Computed values

At the scalar-relativistic LDA level, an isolated pair of neutral Mg and Ca atoms (lowest electronic state found, head-on collision, by centre-of-mass energy) (remark: not checked against measurements) shows an apsis of the collision at 1000 eV of 0.4165 Å and an apsis of the collision at 3000 eV of 0.255 Å.
At the scalar-relativistic MP2 level, an isolated system of one neutral silicon atom and one neutral hafnium atom (collision: head-on, energy: CM frame, electronic state: lowest found) (remark: not checked against measurements; lacks spin-orbit coupling, which matters here) shows an apsis of the collision at 30 eV of 1.303 Å and an apsis of the collision at 100 eV of 1.036 Å.